DFT results

Crystal, Space group, Method, Result
Mg-Pt-Ga compound Mg2PtGa, "P63/mmc, #194", r²SCAN, average QTAIM atomic volume of Mg 6.5 Å3; average QTAIM atomic volume of Pt 38.4 Å3; average QTAIM atomic volume of Ga 19.3 Å3
Mg-Rh-In compound Mg3RhIn3, "C2/m, #12", r²SCAN, partial DOS of Rh 4d states at E_F per eV and Rh atom 0.39; partial DOS of In 5s states at E_F per eV and In atom 0.070; partial DOS of In 5p states at E_F per eV and In atom 0.38
La-Co-Ni compound La4CoNi, "P21/m, #11", r²SCAN, N(E_F) 0.83 per eV per atom
Sr-Cd-Ga compound SrCdGa3, "I-4m2, #119", r²SCAN, average interband ε₂ between 800 and 2500 nm 24
Zr-Rh-Au compound ZrRhAu2, "I4/mmm, #139", r²SCAN, reflectance at a wavelength of 450 nm 56 %; reflectance at a wavelength of 550 nm 54 %; reflectance at a wavelength of 633 nm 53 %; reflectance at a wavelength of 650 nm 53 %
sodium lanthanum magnesium hydride NaLaMgH6, "P3, #143", r²SCAN, average volume per atom 11 A^3/atom
titanium iridium boride TiIr3B4, "P63/m, #176", r²SCAN, distance between nearest boron atoms 1.73 Å; Ir–B nearest-neighbor distance 2.10 Å; Ti–B nearest-neighbor distance 2.53 Å
Ca-La-Zn compound CaLa3Zn2, "Pmc21, #26", r²SCAN, bulk modulus K 33 GPa
As1 Ge1 N2 Ti4, "P-6m2, #187", r²SCAN, volume-specific absorption cross-section σ_abs/V of a small sphere in H₂O (400–700 nm) 15 μm²/μm³; volume-specific absorption cross-section σ_abs/V of a small sphere in H₂O (700–1350 nm) 5.3 μm²/μm³
Bi1 C2 Ge1 Ti4, "P-6m2, #187", r²SCAN, formation enthalpy -0.7 eV atom⁻¹
potassium silver plutonium sulfide KAgPuS3, "P21/m, #11", r²SCAN+rVV10 shifted to the HSE06 gap, long-wavelength refractive index 2.60; high-frequency relative permittivity 6.77; 589 nm refractive index 2.68; optical birefringence (λ → ∞) 0.612; birefringence at 589 nm 0.555; optical absorption edge at 1 μm⁻¹ (direct transitions only) 1.06 eV
Ca-Mg compound CaMg5, "F-43m, #216", r²SCAN, partial DOS of Ca 3d states at E_F per eV and Ca atom 0.59
Br6 Cu2 Rb1 Sb1, "R-3, #148", r²SCAN+rVV10, average volume per atom 34 A^3/atom
Na2MnInCl6, R3, r²SCAN+U+rVV10, Mn–Cl nearest-neighbor distance 2.50 Å; In–Cl nearest-neighbor distance 2.69 Å; Na–Cl nearest-neighbor distance 2.72 Å
Ti-Zn-Ga compound TiZnGa2, "P4/mmm, #123", r²SCAN, ρ × λ (worst axis) 14.5 ×10⁻¹⁶ Ω m²
Y3CuO, Cmcm, r²SCAN, number of interstitial electrons per formula unit 0.13